Simulation summary

compound & functional & result \\
\hline
Hf_Nb defect 4.6 Å below the Nb(110) surface & rev-vdW-DF2 & Hf z-coordinate relative to the top atoms of the clean slab (positive towards vacuum) -4.54 Å; shift of Hf from its lattice site 0.04 Å; nearest-neighbor Hf–Nb distance 2.90 Å; QTAIM charge of Hf 0.63 e; greatest distance moved by a host atom 0.09 Å \\
one Hf-for-Si substitution 4.2 Å deep in TaSi2(10-12) with Si termination & rev-vdW-DF2 & Hf z-coordinate relative to the top atoms of the clean slab (positive towards vacuum) -4.01 Å; shift of Hf from its lattice site 0.19 Å; nearest-neighbor Hf–Si distance 2.70 Å; nearest-neighbor Hf–Ta distance 2.78 Å; QTAIM charge of Hf 1.05 e; greatest distance moved by a host atom 0.34 Å \\